Calculations on ordered Mg$_{0.125}$Cd$_{0.375}$Zn$_{0.5}$O (space group P3m1) with PBEsol yield a mean atomic volume of 13.4 Å3/atom. Calculations on ordered Bi$_2$Se$_{2.5}$S$_{0.5}$ (space group Pm) with PBE+D3(BJ) yield a mean atomic volume of 27.8 Å3/atom. With PBEsol, we obtain for ordered Mg$_{0.5}$Zn$_{0.5}$Se (space group P3m1) a mean atomic volume of 24.3 Å3/atom. With PBE, we obtain for ordered CdSe$_{0.5}$S$_{0.5}$ (space group P$\bar{4}$m2) a mean atomic volume of 27.9 Å3/atom.